Calculated properties

| formula | space group | case | method | remark | result |
|---|---|---|---|---|---|
| cubic AlP | F4̄3m, no. 216 | gallium replacing aluminum at the intrinsic stacking fault on the (111) plane, in the q = 0 charge state | HSE06 on r2SCAN geometries (VASP) | not checked against measurements | segregation energy at the site closest to the fault plane (negative = bound) 0.008 eV; E_seg at the most stable site near the fault, negative for binding 0.001 eV |
| substitutional B at the Si site 0.6 Å below the Co/Si-terminated CoSi(100) surface | - | - | rev-vdW-DF2 | this method missed its lab check on pure metals | seg. energy (ref. like site at depth 4.4 Å, negative favors this site) 0.19 eV |
| cubic InP | F4̄3m, no. 216 | Al substituting for In at the (111) coherent twin boundary, rotation-type twin, total supercell charge 0 | r2SCAN (VASP) | not checked against measurements | segregation energy at the site closest to the fault plane (negative = bound) 0.016 eV; E_seg at the most stable site near the fault, negative for binding -0.003 eV |
| cubic Ru | Fm3̄m, no. 225 | Y substituting for Ru at the (111) coherent twin boundary | DFT-r2SCAN | not checked against measurements; the reference site may not be converged | segregation energy at the site closest to the fault plane (negative = bound) 0.554 eV; E_seg at the most stable site near the fault, negative for binding -0.135 eV |
| cubic Al | Fm3̄m, no. 225 | Zn substituting for Al at the (111) coherent twin boundary | PBEsol on rescaled r2SCAN geometries (VASP) | not checked against measurements | segregation energy at the site closest to the fault plane (negative = bound) 0.003 eV; E_seg at the most stable site near the fault, negative for binding -0.007 eV |
| cubic ZnSe | F4̄3m, no. 216 | F substituting for Se at the (111) coherent twin boundary, rotation-type twin, total supercell charge +1 | HSE06 on r2SCAN geometries | not checked against measurements | dopant segregation energy at the site closest to the fault plane, taken from the side of the polar fault with the lower dopant energy, negative values meaning segregation is favored -0.016 eV |
| cubic GaAs | F4̄3m, no. 216 | nitrogen replacing arsenic at the intrinsic stacking fault on the (111) plane, in the q = 0 charge state | PBEsol on rescaled r2SCAN geometries (VASP) | not checked against measurements | segregation energy at the site closest to the fault plane (negative = bound) 0.021 eV; E_seg at the most stable site near the fault, negative for binding 0.009 eV |
| hexagonal ZnO | P6₃mc, no. 186 | vacant oxygen site at the stacking fault lying on the (112̄0) prism plane, R = 1/2[11̄01], q = 0 | DFT-r2SCAN | not checked against measurements | segregation energy at the site closest to the fault plane (negative = bound) -0.043 eV; E_seg at the most stable site near the fault, negative for binding -0.101 eV |
| In in place of one Ni atom 0.3 Å below the Ni/Si-terminated NiSi(111) surface | - | axes b < a < c, In relaxes off the site | BEEF-vdW on rescaled rev-vdW-DF2 geometries | the same calculation in rev-vdW-DF2 missed its lab check on pure metals; metastable, as the impurity lies lower away from the site; reference state: metastable, as a structure with a displaced host atom lies over 1 eV lower | seg. energy (ref. like site at depth 4.0 Å, negative favors this site) -2.73 eV |
| hexagonal AlN | P6₃mc, no. 186 | N-site Bi at the (112̄0) prism-plane stacking fault, R = 1/2[11̄01], q = 0 | DFT-r2SCAN | not checked against measurements | segregation energy at the site closest to the fault plane (negative = bound) -1.714 eV |
| hexagonal GaN | P6₃mc, no. 186 | substitutional Ti solute on the Ga site at the (0001) growth fault (I1), in the q = +1 charge state | DFT-r2SCAN | not checked against measurements | dopant segregation energy at the site closest to the fault plane, taken from the side of the polar fault with the lower dopant energy, negative values meaning segregation is favored 0.033 eV; minimum segregation energy over sites near the planar fault, for the side of the polar fault on which the defect has the lower energy, negative if bound to the fault 0.004 eV |
| cubic Nb | Im3̄m, no. 229 | Fe substituting for Nb at the (112) coherent twin boundary, with an in-plane translation away from the ideal structure | RPBE on r2SCAN geometries | not checked against measurements; this method finds another magnetic state | segregation energy at the site closest to the fault plane (negative = bound) 0.057 eV |
| cubic InAs | F4̄3m, no. 216 | carbon replacing indium at the intrinsic stacking fault on the (111) plane, in the q = +1 charge state | r2SCAN (VASP) | not checked against measurements; uncertain by about 0.005 eV from the potential step across the fault | dopant segregation energy at the site closest to the fault plane, taken from the side of the polar fault with the lower dopant energy, negative values meaning segregation is favored 0.023 eV; minimum segregation energy over sites near the planar fault, for the side of the polar fault on which the defect has the lower energy, negative if bound to the fault -0.026 eV |
| cubic Mo | Im3̄m, no. 229 | Cr substituting for Mo at the (112) coherent twin boundary | PBEsol on r2SCAN geometries | not checked against measurements; the guest's magnetic state differs between sites; this method finds another magnetic state | segregation energy at the site closest to the fault plane (negative = bound) 0.098 eV; E_seg at the most stable site near the fault, negative for binding -0.060 eV |
| cubic RuAl | Pm3̄m, no. 221 | V substituting for Ru at the (110) antiphase boundary, 1/2[11̄1] shift, after a sideways translation away from the ideal geometry | RPBE on r2SCAN geometries | not checked against measurements; the reference site may not be converged; the guest's magnetic state differs between sites | segregation energy at the site closest to the fault plane (negative = bound) -0.212 eV |
| Ge | Fd-3m | As on Ge's site at the intrinsic stacking fault on (111), charge +1 | DFT-r2SCAN | not checked against measurements | segregation energy at the site closest to the fault plane (negative = bound) -0.032 eV |
| cubic SiC | F4̄3m, no. 216 | O substituting for C at the (111) coherent twin boundary, rotation-type twin, total supercell charge 0 | HSE06 on r2SCAN geometries | not checked against measurements; the charge may not stay on the guest; a lower structure may be missing | segregation energy at the site closest to the fault plane (negative = bound) 0.503 eV; E_seg at the most stable site near the fault, negative for binding 0.115 eV |
| cubic ZnTe | F4̄3m, no. 216 | cadmium replacing zinc at the intrinsic stacking fault on the (111) plane, in the q = 0 charge state | PBEsol on r2SCAN geometries | not checked against measurements | segregation energy at the site closest to the fault plane (negative = bound) -0.020 eV |
| cubic RhAl | Pm3̄m, no. 221 | Zr_Al at the (110) APB, 1/2[11̄1] shift, after a sideways translation away from the ideal geometry | PBEsol on r2SCAN geometries | not checked against measurements | segregation energy at the site closest to the fault plane (negative = bound) -0.593 eV |
| substitutional W at a top-layer Ni site of the Ni-terminated δ-Ni₂Si(100) surface | - | axis convention b < a < c | rev-vdW-DF2 | this method missed its lab check on pure metals; run without spin, though it may be magnetic | seg. energy (ref. like site at depth 4.4 Å, negative favors this site) 1.04 eV |
| hexagonal TaSi₂ | P6₂22, no. 180 | P_Si at the (0001) stacking fault, one half-crystal displaced by 1/6[21̄1̄0] relative to the other | PBEsol on r2SCAN geometries | not checked against measurements | segregation energy at the site closest to the fault plane (negative = bound) -0.104 eV; E_seg at the most stable site near the fault, negative for binding -0.149 eV |
| cubic Si | Fd3̄m, no. 227 | silver interstitial at an intrinsic-type stacking fault with (111) fault plane, in the q = +1 charge state | PBEsol on rescaled r2SCAN geometries (VASP) | not checked against measurements | segregation energy at the lowest-energy site in the fault (negative = bound) -0.217 eV |
| cubic NiAl | Pm3̄m, no. 221 | Ga_Ni at the (110) APB, 1/2[11̄1] shift, after a sideways translation away from the ideal geometry | RPBE on r2SCAN geometries | not checked against measurements | segregation energy at the site closest to the fault plane (negative = bound) -0.507 eV |
| cubic Au | Fm3̄m, no. 225 | Ru substituting for Au at the (111) coherent twin boundary | PBEsol on r2SCAN geometries | not checked against measurements; this method finds another magnetic state | segregation energy at the site closest to the fault plane (negative = bound) 0.088 eV; E_seg at the most stable site near the fault, negative for binding 0.064 eV |
| hexagonal InN | P6₃mc, no. 186 | As_N at the inversion domain boundary with the IDB* structure on the (101̄0) plane, in the q = 0 charge state | DFT-r2SCAN | not checked against measurements | segregation energy at the site closest to the fault plane (negative = bound) 0.106 eV; E_seg at the most stable site near the fault, negative for binding -0.012 eV |
| cubic IrAl | Pm3̄m, no. 221 | Ti_Al at the (110) APB, 1/2[11̄1] shift, after a sideways translation away from the ideal geometry | PBEsol on r2SCAN geometries | not checked against measurements | segregation energy at the site closest to the fault plane (negative = bound) -0.313 eV |
| bromine incorporated at one Si lattice site 1.5 Å beneath the IrSi(011) surface (Si-terminated) | - | axis convention b < a < c | RPBE on rescaled rev-vdW-DF2 geometries | the same calculation in rev-vdW-DF2 missed its lab check on pure metals; metastable, as the impurity lies over 1 eV lower away from the site; reference state: a whole plane shifted sideways, so it may depend on the slab's size | seg. energy (ref. like site at depth 4.5 Å, negative favors this site) 0.04 eV |
| hexagonal Zr | P6₃/mmc, no. 194 | Nb substituting for Zr at the I2 intrinsic stacking fault on (0001) | DFT-r2SCAN | not checked against measurements | segregation energy at the site closest to the fault plane (negative = bound) -0.132 eV |
| orthorhombic TiSi₂ | Fddd, no. 70 | Ta_Ti at the (001) stacking fault, R = 1/4[110], b < a < c setting | RPBE on r2SCAN geometries | not checked against measurements | segregation energy at the site closest to the fault plane (negative = bound) -0.052 eV |
| Br in place of one Mo atom 3.1 Å below the Si-terminated tetragonal MoSi2(112) surface | - | Br relaxes off the site | rev-vdW-DF2 | this method missed its lab check on pure metals; metastable, as a structure with a displaced host atom lies over 1 eV lower; reference state: metastable, as a structure with a displaced host atom lies lower | seg. energy (ref. like site at depth 5.0 Å, negative favors this site) -1.15 eV |
| cubic GaSb | F4̄3m, no. 216 | Si substituting for Sb at the (111) coherent twin boundary, rotation-type twin, total supercell charge -1 | PBEsol on r2SCAN geometries | not checked against measurements | dopant segregation energy at the site closest to the fault plane, taken from the side of the polar fault with the lower dopant energy, negative values meaning segregation is favored 0.039 eV; minimum segregation energy over sites near the planar fault, for the side of the polar fault on which the defect has the lower energy, negative if bound to the fault -0.001 eV |
| cubic AlAs | F4̄3m, no. 216 | cadmium replacing aluminum at the intrinsic stacking fault on the (111) plane, in the q = -1 charge state | PBEsol on r2SCAN geometries | not checked against measurements | dopant segregation energy at the site closest to the fault plane, taken from the side of the polar fault with the lower dopant energy, negative values meaning segregation is favored 0.009 eV; minimum segregation energy over sites near the planar fault, for the side of the polar fault on which the defect has the lower energy, negative if bound to the fault -0.013 eV |